Formula  System  Method  Remark  Quadrupole coupling C_Q of ¹⁷O [MHz]
low-density a-InGaZnO4 (ρ = 5.53 g/cm³)  O atom (bonded to 1 In and 3 Zn; 2.82 Å from the defect) at interstitial H (charge +1; as a hydroxyl; nearest metals Zn at 2.4 Å, Zn at 2.4 Å, Zn at 2.4 Å, Ga at 2.4 Å and In at 2.7 Å)  HSE06 on r2SCAN geometries  such values missed their lab check; a learned potential made the glass  3.70